Task: estimate the PBEsol result for TiNi2Cu (Pmmn) (r2SCAN structure, axes a < c < b).
Answer: a-axis ρ₀λ figure of merit in the constant-mean-free-path approximation 8.92 ×10⁻¹⁶ Ω m², b-axis ρ₀λ figure of merit in the constant-mean-free-path approximation 9.97 ×10⁻¹⁶ Ω m², ρ₀λ product along c (constant mean free path approximation) 21.8 ×10⁻¹⁶ Ω m² and resistivity times electron mean free path (same λ for all states, from the directional mean of the conductivity) 11.6 ×10⁻¹⁶ Ω m²